First-principles data

Compound  Symmetry  Method  Remark  Energy of mixing from Li3Sb and Li3Bi in the Fm-3m structure [meV/atom]
orthorhombic Bi2Li9Sb  Immm, orthorhombic  WC  doubtful: it includes the strain energy of another functional's geometry  1.213